Ge:HfO2 in the non-polar Pbcn phase, 25% Ge on cation sites, zero stress, one Hf24Ge8O64 special quasirandom structure (SQS) / r²SCAN+rVV10 / average Bader charge per Ge atom: 2.55 e / average Bader charge per Hf atom: 2.73 e / average Bader charge per O atom: -1.34 e
t-phase ZrO2 (space group P42/nmc) with 6.25 cation% Ge, εxx = εyy = +2% referred to the polar phase's (001) plane, this phase's own lowest-energy orientation, one SQS realization, Zr30Ge2O64 / r²SCAN+rVV10 (remark: the tetragonal cell is distorted, and is tetragonal only on average) / average Bader charge per Ge atom: 2.50 e / average Bader charge per Zr atom: 2.69 e / average Bader charge per O atom: -1.34 e
Hf0.5Zr0.5O2:Ge,Ti (3.12 and 3.12 cat%, respectively) in the monoclinic P21/c phase, zero stress, one Hf15Zr15GeTiO64 special quasirandom structure (SQS) / r²SCAN+rVV10 / average Bader charge per Ge atom: 2.51 e / average Bader charge per Hf atom: 2.72 e / average Bader charge per Zr atom: 2.68 e / average Bader charge per Ti atom: 2.35 e / average Bader charge per O atom: -1.34 e
Ge-doped m-HfO2 (P21/c), 18.8 cat% Ge, zero stress, one Hf26Ge6O64 special quasirandom structure (SQS) / r²SCAN+rVV10 (remark: the monoclinic phase is strongly distorted) / average Bader charge per Ge atom: 2.52 e / average Bader charge per Hf atom: 2.73 e / average Bader charge per O atom: -1.34 e
antipolar orthorhombic (Pbca) Hf0.5Zr0.5O2 doped with 9.38 cat.% Ge, zero stress, one Zr15Hf14Ge3O64 special quasirandom structure (SQS) / r²SCAN+rVV10 / average Bader charge per Ge atom: 2.50 e / average Bader charge per Hf atom: 2.73 e / average Bader charge per Zr atom: 2.69 e / average Bader charge per O atom: -1.34 e
t-phase Hf0.5Zr0.5O2 (space group P42/nmc) with 6.25 cation% Ge, εxx = εyy = -3% referred to the polar phase's (001) plane, this phase's own lowest-energy orientation, one SQS realization, Hf15Zr15Ge2O64 / r²SCAN+rVV10 (remark: the tetragonal cell is distorted, and is tetragonal only on average) / average Bader charge per Ge atom: 2.52 e / average Bader charge per Hf atom: 2.73 e / average Bader charge per Zr atom: 2.69 e / average Bader charge per O atom: -1.35 e
Ge:Hf0.5Zr0.5O2 in the non-polar Pbcn phase, 3.12% Ge on cation sites, zero stress, one Zr16Hf15GeO64 special quasirandom structure (SQS) / r²SCAN+rVV10 / average Bader charge per Ge atom: 2.55 e / average Bader charge per Hf atom: 2.74 e / average Bader charge per Zr atom: 2.70 e / average Bader charge per O atom: -1.36 e
polar orthorhombic (Pca2_1) Hf0.5Zr0.5O2, Ge on 3.12% of cation sites, uncompensated O vacancies on 3.12% of O sites, zero stress, one Zr16Hf15GeO62 special quasirandom structure (SQS) / r²SCAN+rVV10 / average Bader charge per Ge atom: 0.36 e / average Bader charge per Hf atom: 2.72 e / average Bader charge per Zr atom: 2.67 e / average Bader charge per O atom: -1.35 e
antipolar orthorhombic (Pbca) ZrO2 with Ge on 12.5% of the cation sites, with the dopants filling adjacent cation planes in turn, normal to the polar phase's a axis, no applied stress or strain, modeled with a Zr28Ge4O64 cell / r²SCAN+rVV10 / average Bader charge per Ge atom: 2.50 e / average Bader charge per Zr atom: 2.69 e / average Bader charge per O atom: -1.33 e